Computed values

We ran DFT (PBE) on Au2Cs2I5Br [Fmm2] and found that its mass density is 5.222 g/cm³, its mean distance to the closest neighbouring atom is 2.955 Å, its cell parameter a is 11.86 Å, its cell length b is 12.48 Å, its lattice constant c is 11.81 Å and its ⟨dNN⟩ for Br is 2.540 Å.
We ran DFT (PBE) on MgZnO2 [Cmmm] and found that its mass density is 3.938 g/cm³, its mean distance to the closest neighbouring atom is 1.970 Å, its cell parameter a is 7.881 Å, its cell length b is 7.887 Å, its lattice constant c is 3.302 Å and its mean nearest-neighbour (NN) distance of zinc for a coordination number of 4 is 2.010 Å.
We ran DFT (PBE) on Cd5ZnO6 [C2/m] and found that its mass density is 7.728 g/cm³, its mean distance to the closest neighbouring atom is 2.291 Å, its cell parameter a is 14.47 Å, its cell length b is 3.315 Å, its lattice constant c is 6.660 Å and its angle between the a and c axes of the conventional cell is 103.3 degrees.
When BaSr2Si6N2O12 [P-3] is calculated with DFT (r2SCAN), the mass density is 3.867 g/cm³, the mean distance to the closest neighbouring atom is 1.760 Å, the cell parameter a is 7.465 Å, the lattice constant c is 6.237 Å, the mean nearest-neighbour (NN) distance of barium for a coordination number of 6 is 2.780 Å and the mean nearest-neighbour (NN) distance of strontium for a coordination number of 6 is 2.749 Å.
We ran DFT (PBEsol) on Ge2BiSbTe5 [Cm] and found that its mass density is 6.746 g/cm³, its mean distance to the closest neighbouring atom is 2.861 Å, its cell parameter a is 13.42 Å, its cell length b is 6.047 Å, its lattice constant c is 9.500 Å and its angle between the a and c axes of the conventional cell is 134.7 degrees.
When V2NbTaTi2N6 [C2] is calculated with DFT (r2SCAN), the mass density is 7.927 g/cm³, the mean distance to the closest neighbouring atom is 2.086 Å, the cell parameter a is 5.232 Å, the cell length b is 9.051 Å, the lattice constant c is 5.211 Å and the angle between the a and c axes of the conventional cell is 109.4 degrees.
We ran DFT (PBEsol) on HfVO4 [F222] and found that its mass density is 6.657 g/cm³, its mean distance to the closest neighbouring atom is 1.947 Å and its mean nearest-neighbour (NN) distance of hafnium for a coordination number of 6 is 2.051 Å.
We ran DFT (PBEsol) on NiPd2PtSi3Ge [Pm] and found that its mass density is 9.057 g/cm³, its mean distance to the closest neighbouring atom is 2.384 Å, its cell parameter a is 5.500 Å, its cell length b is 3.495 Å, its lattice constant c is 5.948 Å and its angle between the a and c axes of the conventional cell is 90.21 degrees.
We ran DFT (r2SCAN) on TaNbW2O8 [Cmm2] and found that its mass density is 9.227 g/cm³, its mean distance to the closest neighbouring atom is 1.997 Å, its cell parameter a is 6.970 Å, its cell length b is 6.983 Å, its lattice constant c is 5.691 Å and its mean nearest-neighbour (NN) distance of niobium for a coordination number of 6 is 2.088 Å.
When Zr2SiGeO8 [Pmmm] is calculated with DFT (r2SCAN), the mass density is 5.215 g/cm³, the mean distance to the closest neighbouring atom is 1.922 Å, the cell parameter a is 3.030 Å, the cell length b is 6.505 Å, the lattice constant c is 6.642 Å and the mean nearest-neighbour (NN) distance of zirconium for a coordination number of 6 is 2.049 Å.
We ran DFT (PBEsol) on ordered InSb0.75As0.25 [P-43m] and found that its mass density is 5.652 g/cm³, its mean distance to the closest neighbouring atom is 2.731 Å, its cell parameter a is 6.417 Å, its mean nearest-neighbour (NN) distance of antimony for a coordination number of 4 is 2.812 Å and its mean nearest-neighbour (NN) distance of arsenic for a coordination number of 4 is 2.683 Å.
When Sn2GeSi21 [Cmm2] is calculated with DFT (PBE), the mass density is 2.724 g/cm³, the mean distance to the closest neighbouring atom is 2.386 Å, the cell parameter a is 9.560 Å, the cell length b is 11.79 Å, the lattice constant c is 9.733 Å and the mean nearest-neighbour (NN) distance of germanium for a coordination number of 4 is 2.441 Å.
When InGaAl2P3As [Ima2] is calculated with DFT (PBE), the mass density is 3.699 g/cm³, the mean distance to the closest neighbouring atom is 2.427 Å, the cell parameter a is 8.036 Å, the cell length b is 8.024 Å, the lattice constant c is 11.32 Å and the mean nearest-neighbour (NN) distance of gallium for a coordination number of 4 is 2.430 Å.
When Eu3Zn6As5P [P31m] is calculated with DFT (PBEsol), the mass density is 6.790 g/cm³, the mean distance to the closest neighbouring atom is 2.574 Å, the cell parameter a is 7.179 Å, the lattice constant c is 6.869 Å, the mean nearest-neighbour (NN) distance of phosphorus for a coordination number of 4 is 2.444 Å and the mean nearest-neighbour (NN) distance of arsenic for a coordination number of 4 is 2.523 Å.
When Ti2NbHfPb4O12 [Amm2] is calculated with DFT (PBEsol), the mass density is 8.786 g/cm³, the mean distance to the closest neighbouring atom is 2.034 Å, the cell parameter a is 7.974 Å, the cell length b is 8.014 Å, the lattice constant c is 8.209 Å and the mean nearest-neighbour (NN) distance of hafnium for a coordination number of 6 is 2.077 Å.
When ordered PbSe0.5S0.5 [P4/mmm] is calculated with DFT (PBEsol), the mass density is 8.031 g/cm³, the mean distance to the closest neighbouring atom is 3.006 Å, the mean nearest-neighbour (NN) distance of sulfur for a coordination number of 6 is 3.006 Å and the mean nearest-neighbour (NN) distance of selenium for a coordination number of 6 is 3.006 Å.
We ran DFT (PBE) on MgCa3O4 [Pm-3m] and found that its mass density is 3.299 g/cm³, its mean distance to the closest neighbouring atom is 2.358 Å, its cell parameter a is 4.717 Å, its mean nearest-neighbour (NN) distance of calcium for a coordination number of 6 is 2.358 Å and its mean nearest-neighbour (NN) distance of magnesium for a coordination number of 6 is 2.358 Å.
When Li3AgAuF5 [Imm2] is calculated with DFT (PBEsol), the mass density is 6.755 g/cm³, the mean distance to the closest neighbouring atom is 2.029 Å, the cell parameter a is 2.870 Å, the cell length b is 4.003 Å, the lattice constant c is 18.00 Å and the mean nearest-neighbour (NN) distance of silver for a coordination number of 6 is 2.570 Å.
We ran rev-vdW-DF2 on NiCo2Cl5Br [Cm] and found that its mass density is 3.909 g/cm³, its mean distance to the closest neighbouring atom is 2.407 Å, its cell parameter a is 15.32 Å, its cell length b is 3.504 Å, its lattice constant c is 7.078 Å and its angle between the a and c axes of the conventional cell is 104.2 degrees.
We ran DFT (r2SCAN) on In2ZnTe2Se2 [Fmm2] and found that its mass density is 5.409 g/cm³, its mean distance to the closest neighbouring atom is 2.572 Å, its cell parameter a is 8.408 Å, its cell length b is 8.748 Å, its lattice constant c is 11.82 Å and its mean nearest-neighbour (NN) distance of selenium for a coordination number of 3 is 2.583 Å.
When Al2Ga5InP8 [I-4] is calculated with DFT (PBEsol), the mass density is 3.827 g/cm³, the mean distance to the closest neighbouring atom is 2.369 Å, the cell parameter a is 5.499 Å, the lattice constant c is 21.96 Å, the mean nearest-neighbour (NN) distance of indium for a coordination number of 4 is 2.506 Å and the mean nearest-neighbour (NN) distance of gallium for a coordination number of 4 is 2.362 Å.
We ran DFT (PBE) on HfZrTi2O8 [P1] and found that its mass density is 6.269 g/cm³, its mean distance to the closest neighbouring atom is 1.993 Å, its cell parameter a is 5.018 Å, its cell length b is 5.076 Å, its lattice constant c is 5.202 Å and its mean nearest-neighbour (NN) distance of hafnium for a coordination number of 7 is 2.136 Å.
We ran DFT (PBEsol) on Nb2VTa3N6 [P31m] and found that its mass density is 10.89 g/cm³, its mean distance to the closest neighbouring atom is 2.033 Å, its cell parameter a is 5.139 Å, its lattice constant c is 5.756 Å, its mean nearest-neighbour (NN) distance of tantalum for a coordination number of 3 is 2.100 Å and its mean nearest-neighbour (NN) distance of vanadium for a coordination number of 3 is 1.938 Å.
When ordered CdTe0.75Se0.25 [P-43m] is calculated with DFT (PBE), the mass density is 5.453 g/cm³, the mean distance to the closest neighbouring atom is 2.776 Å, the cell parameter a is 6.523 Å, the mean nearest-neighbour (NN) distance of selenium for a coordination number of 4 is 2.726 Å and the mean nearest-neighbour (NN) distance of tellurium for a coordination number of 4 is 2.859 Å.